DFT results

crystal & system & theory & remark & result \\
\hline
CH$_{2}$CN* + O* -> CHCN* + OH* on Cu (111) & - & harmonic transition-state theory on optB88-vdW//rev-vdW-DF2 & the same calculation in rev-vdW-DF2 missed its lab check on barriers & 200 °C forward rate constant per site at unit coverages, log10(k/s⁻¹) 4.5; 300 °C forward rate constant per site at unit coverages, log10(k/s⁻¹) 5.9; 400 °C forward rate constant per site at unit coverages, log10(k/s⁻¹) 6.9; log10 of the backward rate constant in site⁻¹ s⁻¹ at 300 °C and unit coverages 6.9 \\
the reaction NH2* + O* → NH* + OH* on Ru(0001) & - & harmonic transition-state theory on rev-vdW-DF2 & this method missed its lab check on barriers & 200 °C forward rate constant per site at unit coverages, log10(k/s⁻¹) 0.6; 300 °C forward rate constant per site at unit coverages, log10(k/s⁻¹) 2.8; 400 °C forward rate constant per site at unit coverages, log10(k/s⁻¹) 4.4; log10 of the backward rate constant in site⁻¹ s⁻¹ at 300 °C and unit coverages 2.6 \\
reaction SiN(CH3)2* → N(CH3)2* + Si* on Si-terminated TiSi(210) (axes b < c < a) & - & harmonic transition-state theory on RPBE//rev-vdW-DF2 & - & log10(k$_{f}$/s⁻¹) at 200 °C 5.6; log10(k$_{f}$/s⁻¹) at 300 °C 7.0; log10(k$_{f}$/s⁻¹) at 400 °C 8.0; log10 of the backward rate constant in site⁻¹ s⁻¹ at 300 °C and unit coverages 9.1 \\
elementary step c-(C(CH)CHCHCHCH)* → CHCHCHCHCCH* on the silicon-terminated PtSi(011) surface (cell with b < a < c) & - & harmonic transition-state theory on RPBE//rev-vdW-DF2 & - & log10(k$_{f}$/s⁻¹) at 200 °C -3.7; log10(k$_{f}$/s⁻¹) at 300 °C -0.5; log10(k$_{f}$/s⁻¹) at 400 °C 1.6; decadic logarithm of the backward rate coefficient in s⁻¹ at 300 °C 1.8 \\
reaction Hacac* → acac* + H* on Ru/Si-terminated CsCl-type RuSi(110) & Hacac: acetylacetone (enol), acac: acetylacetonate & harmonic transition-state theory on r²SCAN+rVV10//rev-vdW-DF2 & the same calculation in rev-vdW-DF2 missed its lab check on barriers & log10(k$_{f}$/s⁻¹) at 200 °C 8.8; log10(k$_{f}$/s⁻¹) at 300 °C 9.8; log10(k$_{f}$/s⁻¹) at 400 °C 10.6; log10 of the backward rate constant in site⁻¹ s⁻¹ at 300 °C and unit coverages 6.1; log10 of the fraction of gas-phase collisions with the surface that lead to reaction at 300 °C -1.9 \\
elementary step CH$_{3}$C(CH$_{2}$)(CH$_{3}$)N* + * → CH$_{3}$C(CH$_{2}$)CH$_{3}$* + N* on Mo(321) & - & harmonic transition-state theory on RPBE//rev-vdW-DF2 & - & log10(k$_{f}$/s⁻¹) at 200 °C 4.7; log10(k$_{f}$/s⁻¹) at 300 °C 6.3; log10(k$_{f}$/s⁻¹) at 400 °C 7.4; log10 of the backward rate constant in site⁻¹ s⁻¹ at 300 °C and unit coverages -0.6 \\
the reaction MoF5* + Si* → MoF4* + SiF* on Si-terminated hexagonal MoSi2(10-11) & - & harmonic transition-state theory on r²SCAN+rVV10//rev-vdW-DF2 & the same calculation in rev-vdW-DF2 missed its lab check on barriers; the surface itself rearranges; further bonds break past the saddle & 200 °C forward rate constant per site at unit coverages, log10(k/s⁻¹) -0.1; 300 °C forward rate constant per site at unit coverages, log10(k/s⁻¹) 2.3; 400 °C forward rate constant per site at unit coverages, log10(k/s⁻¹) 3.9; log10 of the backward rate constant in site⁻¹ s⁻¹ at 300 °C and unit coverages -1.6 \\
reaction Al(CH3CH(CH2)CH3)(N(CH3)2)* → Al(N(CH3)2)* + CH3CH(CH2)CH3* on Al-terminated Al3Ti(110) & - & harmonic transition-state theory on rev-vdW-DF2 & this method missed its lab check on barriers & log10(k$_{f}$/s⁻¹) at 200 °C 3.3; log10(k$_{f}$/s⁻¹) at 300 °C 4.9; log10(k$_{f}$/s⁻¹) at 400 °C 6.0 \\
elementary step CH$_{3}$NC(CH$_{3}$)NCH$_{2}$* + * → CH$_{3}$NC(CH$_{3}$)NCH* + H* on Ni(111) & - & harmonic transition-state theory on RPBE//rev-vdW-DF2 & - & log10(k$_{f}$/s⁻¹) at 200 °C 7.4; log10(k$_{f}$/s⁻¹) at 300 °C 8.5; log10(k$_{f}$/s⁻¹) at 400 °C 9.2; log10 of the backward rate constant in site⁻¹ s⁻¹ at 300 °C and unit coverages 7.7; log10 of the fraction of gas-phase collisions with the surface that lead to reaction at 300 °C -2.0 \\
SiCl$_{3}$F_ads → SiCl$_{3}$_ads + F_ads on silicon-terminated TiSi$_{2}$(111) with the C54 structure & - & harmonic transition-state theory on RPBE//rev-vdW-DF2 & DFT didn't follow the whole path; the reactant is unbound in this method, so this means little & log10(k$_{f}$/s⁻¹) at 200 °C 1.6; log10(k$_{f}$/s⁻¹) at 300 °C 3.4; log10(k$_{f}$/s⁻¹) at 400 °C 4.7 \\
the reaction NH3* + Cl* → NH2* + HCl* on N/Ti-terminated TiN(100) & - & harmonic transition-state theory on RPBE//rev-vdW-DF2 & freeing the products takes more than this barrier; a lower minimum lies just before the saddle; no saddle, and the path may rise further; a reactant or product has no intact minimum & 200 °C forward rate constant per site at unit coverages, log10(k/s⁻¹) -4.6; 300 °C forward rate constant per site at unit coverages, log10(k/s⁻¹) -1.3; 400 °C forward rate constant per site at unit coverages, log10(k/s⁻¹) 1.0 \\
dissociation of adsorbed CHCHCHCHCH into adsorbed CHCHCHCCH and H on the Co/Si-terminated CoSi(100) surface & - & harmonic transition-state theory on optB88-vdW//rev-vdW-DF2 & the same calculation in rev-vdW-DF2 missed its lab check on barriers & log10(k$_{f}$/s⁻¹) at 200 °C 4.7; log10(k$_{f}$/s⁻¹) at 300 °C 6.1; log10(k$_{f}$/s⁻¹) at 400 °C 7.2; log10 of the backward rate constant in site⁻¹ s⁻¹ at 300 °C and unit coverages 10.9 \\
the reaction Al(CH3)2ClI* → Al(CH3)2I* + Cl* on Al-terminated Al3Ta(110) & - & harmonic transition-state theory on rev-vdW-DF2 & this method missed its lab check on barriers; an earlier saddle may be higher & log10(k$_{f}$/s⁻¹) at 200 °C 7.2; log10(k$_{f}$/s⁻¹) at 300 °C 8.1; log10(k$_{f}$/s⁻¹) at 400 °C 8.8; log10 of the backward rate constant in site⁻¹ s⁻¹ at 300 °C and unit coverages 6.9 \\
CH$_{3}$CHC* dissociation to CH$_{2}$CHC* and H* on the Mo/N termination of β-Mo$_{2}$N(001) & - & harmonic transition-state theory on r²SCAN+rVV10//rev-vdW-DF2 & the same calculation in rev-vdW-DF2 missed its lab check on barriers & log10(k$_{f}$/s⁻¹) at 200 °C 5.4; log10(k$_{f}$/s⁻¹) at 300 °C 6.7; log10(k$_{f}$/s⁻¹) at 400 °C 7.6 \\
dissociation of adsorbed CH$_{3}$CO into adsorbed CH$_{3}$C and O on the Al/Co-terminated CoAl(110) surface & - & harmonic transition-state theory on optB88-vdW//rev-vdW-DF2 & the same calculation in rev-vdW-DF2 missed its lab check on barriers & log10(k$_{f}$/s⁻¹) at 200 °C 8.5; log10(k$_{f}$/s⁻¹) at 300 °C 9.3; log10(k$_{f}$/s⁻¹) at 400 °C 9.8; log10 of the backward rate constant in site⁻¹ s⁻¹ at 300 °C and unit coverages 1.1 \\
the reaction AlCpCl2* → AlCpCl* + Cl* on Al/Ni-terminated NiAl(110) & - & harmonic transition-state theory on rev-vdW-DF2 & this method missed its lab check on barriers & log10(k$_{f}$/s⁻¹) at 200 °C 9.3; log10(k$_{f}$/s⁻¹) at 300 °C 10.0; log10(k$_{f}$/s⁻¹) at 400 °C 10.4; log10 of the backward rate constant in site⁻¹ s⁻¹ at 300 °C and unit coverages 11.7; log10 of the fraction of gas-phase collisions with the surface that lead to reaction at 300 °C 0.0 \\
CCHCHO* + O* -> CCHCO* + OH* on Co (0001) & - & harmonic transition-state theory on rev-vdW-DF2 & this method missed its lab check on barriers & 200 °C forward rate constant per site at unit coverages, log10(k/s⁻¹) -0.2; 300 °C forward rate constant per site at unit coverages, log10(k/s⁻¹) 2.1; 400 °C forward rate constant per site at unit coverages, log10(k/s⁻¹) 3.7; log10 of the backward rate constant in site⁻¹ s⁻¹ at 300 °C and unit coverages 4.5 \\
splitting of an adsorbed N$_{2}$ molecule into 2 N adatoms on Rh(211) & - & harmonic transition-state theory on r²SCAN+rVV10//rev-vdW-DF2 & the same calculation in rev-vdW-DF2 missed its lab check on barriers; the slab's lower magnetic state isn't used & log10(k$_{f}$/s⁻¹) at 200 °C -0.2; log10(k$_{f}$/s⁻¹) at 300 °C 1.8; log10(k$_{f}$/s⁻¹) at 400 °C 3.1; log10 of the backward rate constant in site⁻¹ s⁻¹ at 300 °C and unit coverages -2.3; log10 of the fraction of gas-phase collisions with the surface that lead to reaction at 300 °C -5.4 \\
the reaction H2* → 2 H* on Ir(111) precovered with 7.8 F per nm² & 1.03 nm² cell & harmonic transition-state theory on rev-vdW-DF2 & this method missed its lab check on clean surfaces' barriers; an adsorbed state may be short-lived & log10(k$_{f}$/s⁻¹) at 200 °C 13.0; log10(k$_{f}$/s⁻¹) at 300 °C 13.1; log10(k$_{f}$/s⁻¹) at 400 °C 13.1 \\
the reaction Ni(EtCp)2* → Ni(cyclo[C(CHCH3)CHCHCHCH])(EtCp)* + H* on Ni-terminated δ-Ni2Si(100) (axes b < a < c) & - & harmonic transition-state theory on optB88-vdW//rev-vdW-DF2 & the same calculation in rev-vdW-DF2 missed its lab check on barriers & log10(k$_{f}$/s⁻¹) at 200 °C 6.5; log10(k$_{f}$/s⁻¹) at 300 °C 7.6; log10(k$_{f}$/s⁻¹) at 400 °C 8.3; log10 of the backward rate constant in site⁻¹ s⁻¹ at 300 °C and unit coverages -11.0; log10 of the fraction of gas-phase collisions with the surface that lead to reaction at 300 °C 0.0 \\
the reaction HI* → H* + I* on Si-terminated NiSi2(111) & - & harmonic transition-state theory on optB88-vdW//rev-vdW-DF2 & the same calculation in rev-vdW-DF2 missed its lab check on barriers & log10(k$_{f}$/s⁻¹) at 200 °C 11.1; log10(k$_{f}$/s⁻¹) at 300 °C 11.3; log10(k$_{f}$/s⁻¹) at 400 °C 11.5; log10 of the backward rate constant in site⁻¹ s⁻¹ at 300 °C and unit coverages -0.1; log10 of the fraction of gas-phase collisions with the surface that lead to reaction at 300 °C -0.7 \\
I scission step SiI$_{3}$OC(CH$_{3}$)(CHC(CH$_{3}$)(O))* → SiI$_{2}$OC(CH$_{3}$)(CHC(CH$_{3}$)(O))* + I* on the Ni/Si termination of NiSi(111) & - & harmonic transition-state theory on rev-vdW-DF2 & this method missed its lab check on barriers; a lower, chelated state may have been missed; the barrier may be too low, as DFT didn't follow the whole path & log10(k$_{f}$/s⁻¹) at 200 °C 12.0; log10(k$_{f}$/s⁻¹) at 300 °C 12.1; log10(k$_{f}$/s⁻¹) at 400 °C 12.1 \\
Ta(NH)Cl* → TaCl* + NH* on the N-terminated ε-TaN(10$\bar{1}$1) surface & - & harmonic transition-state theory on r²SCAN+rVV10//rev-vdW-DF2 & the same calculation in rev-vdW-DF2 missed its lab check on barriers; the saddle has no imaginary mode on a rigid slab & log10(k$_{f}$/s⁻¹) at 200 °C 3.3; log10(k$_{f}$/s⁻¹) at 300 °C 4.9; log10(k$_{f}$/s⁻¹) at 400 °C 6.0; log10 of the backward rate constant in site⁻¹ s⁻¹ at 300 °C and unit coverages 7.6 \\
reaction Al(C2H5)(MeCp)* → Al(C2H5)* + (MeCp)* on Al/Sc-terminated Al3Sc(111) & - & harmonic transition-state theory on rev-vdW-DF2 & this method missed its lab check on barriers & log10(k$_{f}$/s⁻¹) at 200 °C 11.2; log10(k$_{f}$/s⁻¹) at 300 °C 11.4; log10(k$_{f}$/s⁻¹) at 400 °C 11.5; log10 of the backward rate constant in site⁻¹ s⁻¹ at 300 °C and unit coverages 4.5 \\
elementary step NH$_{2}$N* + * → NHN* + H* on W(110) & - & harmonic transition-state theory on optB88-vdW//rev-vdW-DF2 & the same calculation in rev-vdW-DF2 missed its lab check on barriers & log10(k$_{f}$/s⁻¹) at 200 °C 2.8; log10(k$_{f}$/s⁻¹) at 300 °C 4.6; log10(k$_{f}$/s⁻¹) at 400 °C 5.9; log10 of the backward rate constant in site⁻¹ s⁻¹ at 300 °C and unit coverages -2.2 \\
splitting of chemisorbed CH$_{2}$N into adsorbed HCN and a hydrogen adatom on Si-terminated NbSi$_{2}$(10$\bar{1}$2) & - & harmonic transition-state theory on RPBE//rev-vdW-DF2 & the surface itself rearranges & log10(k$_{f}$/s⁻¹) at 200 °C 1.6; log10(k$_{f}$/s⁻¹) at 300 °C 3.6; log10(k$_{f}$/s⁻¹) at 400 °C 5.0 \\
splitting of chemisorbed HCO into adsorbed CO and a hydrogen adatom on Si-terminated Mo$_{3}$Si(110) & - & harmonic transition-state theory on RPBE//rev-vdW-DF2 & the saddle is mainly another motion than the bond's breaking & log10(k$_{f}$/s⁻¹) at 200 °C 11.4; log10(k$_{f}$/s⁻¹) at 300 °C 11.9; log10(k$_{f}$/s⁻¹) at 400 °C 12.2; log10 of the backward rate constant in site⁻¹ s⁻¹ at 300 °C and unit coverages 4.3 \\
surface reaction Si$_{3}$H$_{8}$(ads) + F(ads) → SiH$_{3}$SiH$_{2}$SiH$_{2}$(ads) + HF(ads) on Si-terminated IrSi(011) (lattice parameters b < a < c) & - & harmonic transition-state theory on optB88-vdW//rev-vdW-DF2 & the same calculation in rev-vdW-DF2 missed its lab check on barriers & 200 °C forward rate constant per site at unit coverages, log10(k/s⁻¹) -4.8; 300 °C forward rate constant per site at unit coverages, log10(k/s⁻¹) -1.8; 400 °C forward rate constant per site at unit coverages, log10(k/s⁻¹) 0.3 \\
CHCHCH* → C$_{2}$H$_{2}$* + CH* on Al/Ir-terminated IrAl(110) & - & harmonic transition-state theory on RPBE//rev-vdW-DF2 & a much lower path may exist & log10(k$_{f}$/s⁻¹) at 200 °C -2.6; log10(k$_{f}$/s⁻¹) at 300 °C 0.1; log10(k$_{f}$/s⁻¹) at 400 °C 2.0; log10 of the backward rate constant in site⁻¹ s⁻¹ at 300 °C and unit coverages 2.2 \\